Simulation summary

crystal & symmetry & case & expt. & theory & remark & result \\
\hline
ScRh6Ga5 & Cmmm & - & - & DFT (PBEsol) & - & elastic Debye temperature θD 382.6 K \\
CrZnSF5 & P1 & neutral O in an interstitial position, 32-atom cell, from the pure elements & - & DFT-LDA & doubtful: it includes the strain energy of another functional's geometry & formation energy E_f -2.30 eV \\
TiTaCu & P4/nmm & - & - & HSEsol & - & electronic density of states near the Fermi level (within about 0.2 eV) 0.735 states/eV per atom \\
hexagonal Y3Ge5 & P-62c & - & - & r2SCAN+rVV10 & - & electronic density of states near the Fermi level (within about 0.4 eV) 0.280 states/eV per atom \\
CrRh3 & Pm-3m & - & - & SCAN+rVV10 & - & net magnetic moment μ 0.40 μB per atom \\
NpCuPO & P4/nmm & neutral vacant O site, 32-atom cell & - & DFT-LDA & - & electronic density of states near the Fermi level (within about 0.4 eV) 1.294 states/eV per atom; spin polarization ratio near the Fermi energy 90.82 %; net magnetic moment of the simulation cell (spin only) 26.16 Bohr magnetons; maximum site-projected spin moment 2.698 Bohr magnetons \\
Rh2BiPS2 & P21 & - & - & DFT-LDA & doubtful: it includes the strain energy of another functional's geometry & ΔH_mix relative to RhBiS (P213) and RhPS (P213) 104.4 meV atom⁻¹ \\
YB6 & Pm-3m & K replacing Y, 1 in 4 & - & WC & doubtful: it includes the strain energy of another functional's geometry & energy of substitution 1.32 eV \\
Pt3Pd2Zn4 & P-3m1 & (11-20) surface, 6.4 Å film & - & r2SCAN meta-GGA & - & mean NN distance 2.556 Å; film thickness measured between the outermost atomic centers 4.501 Å; separation of the closest pair of atoms 2.518 Å \\
HfRhCuAl & F-43m & Zr substituting for Hf, 1 in 8 & - & SG4 & - & electronic density of states near the Fermi level (within about 0.4 eV) 0.571 states/eV per atom \\
BaIr4Si4 & I4/m & - & - & DFT-LDA & - & electronic density of states near the Fermi level (within about 0.2 eV) 0.310 states/eV per atom \\
CaCuW2O8 & P-1 & neutral H in an interstitial position, 36-atom cell & - & HSEsol & - & calculated energy gap between occupied and unoccupied states 0.448 eV; net magnetic moment of the simulation cell (spin only) 2 Bohr magnetons; maximum site-projected spin moment 0.743 Bohr magnetons \\
WMo4Se10 & Cm & S substituting for Se (site 2 of 10), 1 in 20 & undoped Mo0.8W0.2Se2 (alloy, P63/mmc): smallest direct gap = 1.55 eV (single crystal, 300 K, A exciton transition energy, exciton binding not added, piezoreflectance) & HSE06+D3(BJ) & - & calculated max. energy gap near EF 1.415 eV; calculated energy gap between occupied and unoccupied states 1.415 eV \\
BaMnP2Se8 & P-3 & - & - & DFT (PBEsol) & doubtful: the gap is so narrow that the bands may be crossed or inverted & calculated band-gap energy 0.13 eV \\
Ru3GaAl2 & Cmmm & neutral Ru vacancy (next to 6 Al and 2 Ga), 24-atom cell, from the pure elements & - & HSE06 hybrid DFT & doubtful: it includes the strain energy of another functional's geometry & formation energy E_f 1.35 eV \\
(100) SnGe2Se2Te surface & Cmc2_1 & 8.7 Å film & - & N12-SX & - & calculated band-gap energy 1.20 eV \\
TaCo2B4 & Immm & - & - & optB86b-vdW & - & electronic density of states near the Fermi level (within about 0.2 eV) 0.289 states/eV per atom \\
Mg2STe & I-42d & - & - & PBEsol+D3 & - & Hill shear modulus 12.73 GPa; aggregate Young's modulus Y (VRH) 35.00 GPa; C11 55.89 GPa; C12 42.29 GPa; C13 42.07 GPa; C33 55.99 GPa \\
MgLa12Al3 & P4/mmm & neutral vacant La site (site 4 of 5), 32-atom cell & - & r2SCAN+SOC & - & electronic density of states near the Fermi level (within about 0.4 eV) 1.192 states/eV per atom \\
(010) BaCaCdPAs surface & Cmc2_1 & 8.6 Å film & - & DFT-LDA & doubtful: it includes the strain energy of another functional's geometry & E_surf 0.78 J/m2 \\
SrHg3 & P63/mmc & (0001) surface, 7.6 Å film & - & DFT (PBEsol) & - & E_vac − EF 3.64 eV \\
Sr4Zn3F14 & P-62m & - & - & DFT (PBEsol) & doubtful & hole effective mass (harmonic mean over directions) 5.201 m₀ \\
Nb4NiP & P4/mcc & neutral P-on-Ni antisite, 24-atom cell, from the pure elements & - & DFT (PBEsol) & - & formation energy E_f -2.32 eV \\
Sc6Ru5Ge & Immm & neutral Ge-on-Ru antisite defect (site 3 of 3), 24-atom cell, from the pure elements & - & TM & doubtful: it includes the strain energy of another functional's geometry & formation energy E_f -1.10 eV \\
(100) MgZrN2 surface & Pnma & 9.6 Å film & - & TM & - & E_vac − E_VBM 4.20 eV \\
SrHOBr & P63mc & (11-20) surface, 8.3 Å film & - & HISS & - & electron affinity (EA) 1.47 eV \\
ScTaS4 & P2/m & nanosheet, 1 layer & - & sX-LDA & - & calculated band-gap energy 0.39 eV \\
Ti2In & I4/mmm & Zn substituting for In, 1 in 9 & - & HSE06 hybrid DFT & - & electronic density of states near the Fermi level (within about 0.4 eV) 0.578 states/eV per atom \\
Pb2Sn2SeTe3 & R-3m & - & - & DFT (PBEsol) & - & mean atomic volume 30.9 Å³/atom \\
FeNbF6 & Fm-3m & neutral vacant F site, 32-atom cell, from the pure elements & - & r2SCAN+rVV10 & - & formation energy E_f 5.48 eV \\
RbKCd2As2 & P4mm & neutral Cd self-interstitial, 24-atom cell, from the pure elements & - & DFT (PBEsol) & - & formation energy E_f 2.26 eV \\
(001) ScBiO3 surface & P2_1/c & 7.5 Å film & - & HISS & - & E_vac − E_VBM 6.88 eV \\